| compound | space group | theory | result | measured |
|---|---|---|---|---|
| tetragonal Sr13Nd3Al8Ta8O48 | I-4, #82 | r2SCAN | density 7.04 g/cm³; energy above competing phases 57 meV/atom; states at Fermi level 0.22 per eV per atom | - |
| orthorhombic Ni7GeN | Pmma, #51 | r2SCAN | density 8.60 g/cm³; energy above competing phases 94 meV/atom; cohesive energy 4.60 eV/atom; states at Fermi level 0.73 per eV per atom | - |
| tetragonal copper aluminium ditelluride | I-42d, #122 | r2SCAN | density 5.23 g/cm³; energy above competing phases -37 meV/atom; cohesive energy 3.43 eV/atom | density = 5.47 g/cm³ (chalcopyrite, 298 K) |
| orthorhombic CsRbCuAs | Pmn21, #31 | r2SCAN | density 4.10 g/cm³; energy above competing phases 64 meV/atom; cohesive energy 2.41 eV/atom | - |